DFT results

[LAK on r2SCAN geometries] amorphous In-Ga-Zn oxide (In:Ga:Zn = 1:1:2), O atom (bonded to 2 In and 1 Zn; to 3 In and 1 Zn without the defect; 2.30 Å from the defect) at an O vacancy (charge +2; the missing O was bonded to 2 In and 2 Zn; nearest metals Zn at 2.0 Å, In at 2.4 Å, In at 2.4 Å, Zn at 3.0 Å and Ga at 3.4 Å) (remark: such values missed their lab check; a learned potential made the glass; includes a lasting rearrangement of the glass): ¹⁷O C_Q = 5.86 MHz
[LAK on r2SCAN geometries] a-InGaZnO4 (cooling rate 3 K/ps), O atom (bonded to 2 In and 2 Ga; 3.41 Å from the defect) at an O vacancy (charge +2; the missing O was bonded to 1 In, 1 Ga and 2 Zn; nearest metals Ga at 1.9 Å, In at 2.1 Å, Zn at 2.5 Å, Zn at 2.5 Å and In at 3.7 Å) (remark: such values missed their lab check; a learned potential made the glass): ¹⁷O C_Q = -2.22 MHz
[r²SCAN] a-In–Ga–Zn–O with cation ratio In:Ga:Zn = 4:2:3, O atom (bonded to 3 In and 1 Zn; 2.51 Å from the defect) at interstitial H (charge -1; as H on metal; nearest metals Zn at 1.6 Å, In at 2.1 Å, In at 2.9 Å, In at 3.0 Å and In at 3.1 Å) (remark: such values missed their lab check; a learned potential made the glass; usually not the lowest form at this charge): ¹⁷O C_Q = -3.62 MHz, EFG asymmetry parameter η = 0.54
[LAK on r2SCAN geometries] amorphous Ga2O3, O atom (bonded to 3 Ga; 2.94 Å from the defect) at an O vacancy (charge 0; the missing O was bonded to 3 Ga; nearest metals Ga at 1.5 Å, Ga at 1.7 Å, Ga at 2.2 Å, Ga at 3.3 Å and Ga at 3.5 Å) (remark: such values missed their lab check; a learned potential made the glass): ¹⁷O C_Q = 4.80 MHz
[HSE06 on r2SCAN geometries] amorphous InZnO_x (In/Zn = 2/1), O atom (bonded to 4 In; 3.44 Å from the defect) at an O vacancy holding one H (charge +1; as H on metal; the missing O was bonded to 3 In; nearest metals In at 1.8 Å, In at 2.1 Å, In at 3.5 Å, In at 3.6 Å and In at 3.6 Å) (remark: such values missed their lab check; a learned potential made the glass; includes a lasting rearrangement of the glass): ¹⁷O C_Q = -2.56 MHz
[LAK on r2SCAN geometries] amorphous InGaO_x (In/Ga = 1/1), O atom (bonded to 1 In and 2 Ga; to 2 In and 2 Ga without the defect; 3.60 Å from the defect) at interstitial H (charge -1; as a hydroxyl; nearest metals Ga at 2.4 Å, In at 2.6 Å, In at 2.7 Å, Ga at 2.8 Å and Ga at 2.9 Å) (remark: such values missed their lab check; a learned potential made the glass; the structure isn't a minimum in HSE06; metals trap two of the electrons, and in HSE06 such forms are almost never as stable as charge +1; includes a lasting rearrangement of the glass): ¹⁷O C_Q = 4.54 MHz
[LAK on r2SCAN geometries] amorphous InGaO_x (In/Ga = 1/2), O atom (neighbours Ga at 2.02 Å (which has 5 O), In at 2.07 Å (5 O), In at 2.11 Å (5 O), Ga at 2.20 Å (5 O); 2.73 Å from the defect) at an O vacancy (charge 0; the missing O was bonded to 2 In and 2 Ga; nearest metals Ga at 1.5 Å, In at 1.9 Å, In at 2.3 Å, Ga at 2.5 Å and Ga at 3.4 Å) (remark: such values missed their lab check; a learned potential made the glass): ¹⁷O C_Q = 2.51 MHz, EFG asymmetry parameter η = 0.50
[HSE06 on r2SCAN geometries] a-In–Ga–Zn–O with cation ratio In:Ga:Zn = 1:3:2, O atom (bonded to 1 Ga and 3 Zn; to 1 Ga and 2 Zn without the defect; 3.37 Å from the defect) at an O vacancy holding one H (charge -1; as H on metal; the missing O was bonded to 1 Ga and 3 Zn; nearest metals Ga at 1.6 Å, Zn at 1.6 Å, Ga at 2.0 Å, Ga at 3.2 Å and Ga at 3.3 Å) (remark: such values missed their lab check; a learned potential made the glass; it may ionize in a larger cell; metals trap two of the electrons, and in HSE06 such forms are almost never as stable as charge +1): ¹⁷O C_Q = -4.19 MHz
[LAK on r2SCAN geometries] a-In–Ga–Zn–O with cation ratio In:Ga:Zn = 1:1:4, O atom (bonded to 3 In and 1 Zn; 2.93 Å from the defect) at interstitial H (charge -1; as H on metal; nearest metals In at 1.8 Å, In at 2.0 Å, Zn at 3.0 Å, Zn at 3.0 Å and Zn at 3.2 Å) (remark: such values missed their lab check; a learned potential made the glass; usually not the lowest form at this charge; includes a lasting rearrangement of the glass): ¹⁷O C_Q = -2.81 MHz
[LAK on r2SCAN geometries] amorphous In-Ga-Zn oxide (In:Ga:Zn = 2:1:1), O atom (bonded to 1 In, 1 Ga and 2 Zn; 3.53 Å from the defect) at interstitial H (charge +1; as a hydroxyl; nearest metals Ga at 2.3 Å, In at 2.4 Å, Ga at 2.5 Å, Ga at 2.8 Å and In at 3.0 Å) (remark: such values missed their lab check; a learned potential made the glass): ¹⁷O C_Q = 3.01 MHz
[LAK on r2SCAN geometries] a-In–Ga–Zn–O with cation ratio In:Ga:Zn = 5:1:3, O atom (bonded to 1 In, 1 Ga and 1 Zn at 1.85 to 2.13 Å), no defects, quench #1 (remark: such values missed their lab check; a learned potential made the glass): ¹⁷O C_Q = 4.13 MHz
[r²SCAN] amorphous In-Ga-Zn oxide (In:Ga:Zn = 1:2:1), O atom (bonded to 1 In, 1 Ga and 1 Zn; 2.21 Å from the defect) at an O vacancy (charge +2; the missing O was bonded to 1 In and 2 Ga; nearest metals Ga at 2.0 Å, In at 2.4 Å, Ga at 2.6 Å, Zn at 2.6 Å and In at 3.2 Å) (remark: such values missed their lab check; a learned potential made the glass; includes a lasting rearrangement of the glass): ¹⁷O C_Q = 6.13 MHz, EFG asymmetry parameter η = 0.13
[r²SCAN] a-In–Ga–Zn–O with cation ratio In:Ga:Zn = 3:1:1, O atom (bonded to 2 In and 1 Ga; to 3 In and 1 Ga without the defect; 2.89 Å from the defect) at an O vacancy holding one H (charge -1; as H on metal; the missing O was bonded to 2 In and 1 Ga; nearest metals Ga at 1.9 Å, In at 2.2 Å, In at 2.5 Å, In at 3.5 Å and In at 3.7 Å) (remark: such values missed their lab check; a learned potential made the glass; it may ionize in a larger cell; metals trap two of the electrons, and in HSE06 such forms are almost never as stable as charge +1): ¹⁷O C_Q = 4.28 MHz, EFG asymmetry parameter η = 0.54
[r²SCAN] a-In–Ga–Zn–O with cation ratio In:Ga:Zn = 2:2:1, O atom (bonded to 2 In and 1 Zn; 2.97 Å from the defect) at interstitial H (charge -1; as H on metal; nearest metals In at 1.9 Å, In at 2.0 Å, Zn at 2.5 Å, Ga at 2.7 Å and Zn at 3.1 Å) (remark: such values missed their lab check; a learned potential made the glass; usually not the lowest form at this charge; includes a lasting rearrangement of the glass): ¹⁷O C_Q = 4.93 MHz, EFG asymmetry parameter η = 0.27
[HSE06 on r2SCAN geometries] amorphous In-Ga-Zn oxide (In:Ga:Zn = 1:3:6), O atom (neighbours Zn at 1.91 Å (which has 3 O), Zn at 1.96 Å (5 O), In at 2.08 Å (4 O); 2.77 Å from the defect) at an O vacancy (charge 0; the missing O was bonded to 1 In, 1 Ga and 2 Zn; nearest metals Ga at 1.7 Å, Zn at 1.7 Å, Zn at 1.9 Å, In at 2.8 Å and Ga at 3.5 Å) (remark: such values missed their lab check; a learned potential made the glass): ¹⁷O C_Q = 5.97 MHz, EFG asymmetry parameter η = 0.32
[r²SCAN] a-In–Ga–Zn–O with cation ratio In:Ga:Zn = 3:1:2, O atom (bonded to 2 In and 2 Zn; to 2 In and 1 Zn without the defect; 3.66 Å from the defect) at interstitial H (charge +1; as a hydroxyl; nearest metals Zn at 2.4 Å, In at 2.7 Å, In at 2.7 Å, In at 2.7 Å and Ga at 3.4 Å) (remark: such values missed their lab check; a learned potential made the glass): ¹⁷O C_Q = -2.41 MHz, EFG asymmetry parameter η = 0.82
[LAK on r2SCAN geometries] amorphous InGaO_x (In/Ga = 2/1), O atom (bonded to 2 In and 2 Ga; to 1 In and 2 Ga without the defect; 2.58 Å from the defect) at an O vacancy holding one H (charge -1; as H on metal; the missing O was bonded to 3 In and 1 Ga; nearest metals In at 1.7 Å, Ga at 2.2 Å, In at 2.2 Å, Ga at 2.5 Å and Ga at 3.5 Å) (remark: such values missed their lab check; a learned potential made the glass; metals trap two of the electrons, and in HSE06 such forms are almost never as stable as charge +1; the sign means little, as η is near 1): ¹⁷O C_Q = 2.38 MHz
[LAK on r2SCAN geometries] a-In–Ga–Zn–O with cation ratio In:Ga:Zn = 4:1:1, O atom (bonded to 3 In and 1 Zn; 3.82 Å from the defect) at interstitial H (charge +1; as a hydroxyl; nearest metals Zn at 2.2 Å, Zn at 2.3 Å, In at 2.7 Å, In at 2.7 Å and In at 2.8 Å) (remark: such values missed their lab check; a learned potential made the glass; includes a lasting rearrangement of the glass): ¹⁷O C_Q = 3.61 MHz
[r²SCAN] amorphous In-Zn oxide (In:Zn = 1:3), O atom (bonded to 2 In and 2 Zn; 3.86 Å from the defect) at an O vacancy holding two H (charge +2; as one H on metal and a hydroxyl; the missing O was bonded to 1 In and 3 Zn; nearest metals Zn at 2.0 Å, Zn at 2.3 Å, Zn at 2.4 Å, In at 2.4 Å and Zn at 3.2 Å) (remark: such values missed their lab check; a learned potential made the glass): ¹⁷O C_Q = 0.91 MHz, EFG asymmetry parameter η = 0.75
[r²SCAN] amorphous InZnO_x (In/Zn = 5/1), O atom (bonded to 3 In and 1 Zn at 1.99 to 2.28 Å), no defects, quench #2 (remark: such values missed their lab check; a learned potential made the glass): ¹⁷O C_Q = -2.30 MHz, EFG asymmetry parameter η = 0.35
[HSE06 on r2SCAN geometries] amorphous GaZnO_x (Ga/Zn = 1/2), O atom (bonded to 4 Zn; 3.17 Å from the defect) at interstitial H (charge +1; as a hydroxyl; nearest metals Zn at 2.3 Å, Ga at 2.4 Å, Ga at 2.8 Å, Zn at 3.0 Å and Zn at 3.1 Å) (remark: such values missed their lab check; a learned potential made the glass; includes a lasting rearrangement of the glass): ¹⁷O C_Q = -1.57 MHz
[HSE06 on r2SCAN geometries] amorphous InGaO_x (In/Ga = 3/1), O atom (bonded to 2 In and 1 Ga at 1.78 to 2.14 Å), no defects, quench #3 (remark: such values missed their lab check; a learned potential made the glass): ¹⁷O C_Q = 4.81 MHz
[r²SCAN] amorphous GaZnO_x (Ga/Zn = 5/1), O atom (bonded to 3 Ga; 2.78 Å from the defect) at interstitial H (charge -1; as H on metal; nearest metals Ga at 1.7 Å, Ga at 2.0 Å, Ga at 2.5 Å, Zn at 2.9 Å and Ga at 3.1 Å) (remark: such values missed their lab check; a learned potential made the glass; usually not the lowest form at this charge): ¹⁷O C_Q = 6.17 MHz, EFG asymmetry parameter η = 0.46
[r2SCAN with semicore states] amorphous InZnO_x (In/Zn = 1/1), O atom (bonded to 1 In and 3 Zn at 1.92 to 2.35 Å), no defects, quench #2 (remark: such values missed their lab check; a learned potential made the glass): ¹⁷O C_Q = 3.79 MHz